DFT results

GaB3N4 [P-43m]
functional: PBEsol
static dielectric constant: 9.1

Zn2GeSiN4 [Pm]
functional: PBEsol
remark: doubtful
static dielectric constant: 11.6

RbCdIrIBr3Cl2 [P1]
functional: PBEsol
static dielectric constant: 6.5

NaLi2AgI4 [I-42m], [110] axis strained uniaxially by -1.5%
functional: PBEsol
static dielectric constant: 5.2

Fr2AgBiBr6 [Fm-3m]
functional: r2SCAN
static dielectric constant: 11.6

Cs2NaTaTe2Se2 [C2]
functional: PBEsol
static dielectric constant: 8.4

delafossite LaCuO2 [R-3m]
functional: PBEsol
static dielectric constant: 12.5

In2Al3P5 [I-4m2]
functional: PBEsol
static dielectric constant: 11.8

InAl4PAs4 [R3m], [0001] axis strained uniaxially by -0.75%
functional: r2SCAN
static dielectric constant: 10.8

Zn4Si3GeN8 [P1], at 1.5 GPa
functional: r2SCAN
static dielectric constant: 9.4

CsRbSbF5 [Amm2]
functional: r2SCAN
static dielectric constant: 7.2

AcScSO6 [P312]
functional: PBEsol
static dielectric constant: 18.7